Calculations on sodium lithium manganese hydride (Na2LiMnH6) (P-3m1) with MACE-MPA-0 (machine-learned potential) yield a lowest optical phonon at the zone centre (negative if imaginary) of 124.5 cm⁻¹.
With r2SCAN, we obtain for ordered ScAs0.5Sb0.5 (P63/mmc) a lattice constant a of 4.001 Å, a lattice constant c of 13.34 Å, a density of 5.147 g/cm³, a mean distance to the nearest neighbour of 2.806 Å and a shortest distance from Sc to another atom of 2.760 Å.
Calculations on PbZn4S5 (I4/mmm) with HSE06 yield a density of states within about 0.2 eV of the Fermi level of 0.057 states/eV per atom.
Calculations on the Pd-Mn compound Pd3Mn7 (C2/m) (same cell size and shape as Pd3Ni7) with HSE03 yield a net moment of 2.8 μB/atom.